CrMnSe4 (C2/m, #12) was studied in r²SCAN+rVV10, where its crystal density equals 5.691 g/cc, its mean nearest-neighbour distance equals 2.478 Å, its a-axis lattice constant equals 12.88 Å, its unit-cell parameter b equals 3.545 Å, its c equals 6.144 Å and its β (conventional cell) equals 118.4 °. Zr2TiSn2Se10 (P3m1, #156) was studied in HSE (remark: doubtful: it includes the strain energy of another functional's geometry), where its heat of formation equals -1.0 eV per atom.